Computed values

At the LDA on r2SCAN+rVV10 geometries level, a short-circuited Ir(001)/Hf0.5Zr0.5O2(001)/Ir(001) capacitor with the film in the ferroelectric Pca2_1 phase (tFE = 8 cation layers, ordered alloy, Ir (FCC) strained to match the FE, single domain, abrupt metal/FE interfaces, P = 0 for cubic fluorite) (remark: the same calculation in r2SCAN+rVV10 missed its lab check; the electrode is strained by up to 7.4%; an electrode reconstructed; includes any change in the interface's bonding) shows a change in the electron barrier on polarization switching (pointing away from the electrode minus toward it) of -0.43 eV.
At the PBEsol on r2SCAN+rVV10 geometries level, a short-circuited Pt(111)/wurtzite Al0.67Sc0.33N(0001)/Pt(111) capacitor (8 cation planes thick, ordered alloy with zigzag chains of the rarer cation, fcc Pt strained to fit the film, abrupt single-domain model, with 1/3 N removed and 1/3 O added for each outermost cation at its top interface, at the bottom electrode) (remark: the same calculation in r2SCAN+rVV10 missed its lab check; includes any change in the interface's bonding) shows a change in the electron barrier on polarization switching (pointing away from the electrode minus toward it) of -0.38 eV.
According to RPBE on r2SCAN+rVV10 geometries, a polar Pca2_1 Hf0.5Zr0.5O2(001) slab between the V faces of two VN(111) electrodes shorted together (8 cation monolayers, chemically ordered, rocksalt VN epitaxially strained to the ferroelectric, atomically sharp interfaces, monodomain, P referenced to the Fm-3m fluorite phase) (remark: the same calculation in r2SCAN+rVV10 missed its lab check; includes any change in the interface's bonding) has a change in the electron barrier on polarization switching (pointing away from the electrode minus toward it) of -0.32 eV.
At the TASK on r2SCAN+rVV10 geometries level, a short-circuited Mo(110)/wurtzite Al0.67Sc0.33N(0001)/Mo(110) capacitor (film thickness: 8 cation planes, alloy order: zigzag minority-cation chains, electrodes: bcc Mo strained to the film, interfaces: abrupt, single domain) (remark: the same calculation in r2SCAN+rVV10 missed its lab check; includes any change in the interface's bonding) shows a change in the electron barrier on polarization switching (pointing away from the electrode minus toward it) of -0.40 eV.